With r2SCAN meta-GGA, we obtain for LaZnTl (P6_3/mmc) a net spin magnetic moment including spin–orbit interaction of 0.12 μB per formula unit. With r2SCAN meta-GGA, we obtain for VMo4Al (C2/m) an absorption cross section per unit volume of a small sphere in water from 400 to 700 nm of 9.0 μm²/μm³ and an absorption cross section per unit volume of a small sphere in water from 700 to 1350 nm of 3.3 μm²/μm³.